r²SCAN run on Sr3Mg2P4 (C2/m, no. 12), biaxially strained by +2% in the (100) plane finished: lattice constant a = 15.96 Å, lattice constant b = 4.424 Å, lattice constant c = 6.985 Å, density = 3.176 g/cm³, mean distance to the nearest neighbour = 2.682 Å, shortest distance from Sr to its first shell of neighbours = 3.051 Å
r2SCAN+D3(BJ) run on Al6GaP4As3 (R3m, no. 160) finished: hole mass (harmonic mean over directions) = 0.318 m_e
GGA-PBEsol run on SrTa2P2O11 (Cm, no. 8) finished: volume = 14 Å³ per atom
SevenNet-l3i5 (machine-learned potential) run on Cu3AuMg6 (Amm2) finished: volume = 17 Å³ per atom
rVV10+SOC run on NaUO4 (R-3m, no. 166), biaxially strained by +3.6% in the (0001) plane finished: density of states within about 0.2 eV of the Fermi level = 0.333 states/eV per atom, energy relative to the unstrained cell = 27.94 meV/atom, mean in-plane stress, positive in tension = 8.606 GPa
rVV10 run on C10H10F2CdN6O2 (P-1, no. 2) (remark: without LO-TO splitting) finished: highest zone-center phonon = 3535 cm⁻¹
rev-vdW-DF2 run on GeSnSSe3 (Cm), on the lattice of TiSnSSe3 finished: density of states within about 0.2 eV of the Fermi level = 0.147 states/eV per atom
PET-OMat-S (machine-learned potential) run on Ca2PdZn2 (Immm, no. 71) finished: lowest optical phonon at the zone centre (negative if imaginary) = 61.83 cm⁻¹
GGA-PBEsol run on NbCrPt6 (P4/mmm, no. 123) finished: lattice constant a = 3.919 Å, lattice constant c = 7.813 Å, density = 18.21 g/cm³, mean distance to the nearest neighbour = 2.762 Å
PET-OMat-S (machine-learned potential) run on Eu2MgZnAl6 (C222, no. 21), biaxially strained by +1.5% in the (100) plane finished: volume = 22 Å³ per atom
GGA-PBEsol run on K2TaBr6 (Fm-3m, no. 225) (remark: without LO-TO splitting) finished: highest zone-center phonon = 215 cm⁻¹
rev-vdW-DF2 run on Mo3VSe4Te4 (Pm, no. 6) finished: density of states within about 0.4 eV of the Fermi level = 0.404 states/eV per atom
DD-PBE0 run on zirconium disulfide (R-3m, no. 166) finished: calculated smallest direct gap = 2.175 eV
MACE-MPA-0+D3(BJ) (machine-learned potential) run on Sr2TeBr2 (R-3m, no. 166) finished: bulk modulus = 14 GPa
r²SCAN run on CsRbMgH4 (Cmcm, no. 63) finished: hole mass (harmonic mean over directions) = 1.278 m_e, shear modulus (Hill average) = 12.49 GPa, Young's modulus (Hill average) = 30.59 GPa, Poisson's ratio (Hill average) = 0.224, longitudinal speed of sound in a polycrystal = 3.339 km/s
vdW-DF-C09 run on tetragonal barium titanate, ε_[110] = -1.2%, uniaxial finished: energy relative to the unstrained cell = 1.758 meV/atom, uniaxial stress, positive in tension = -3.635 GPa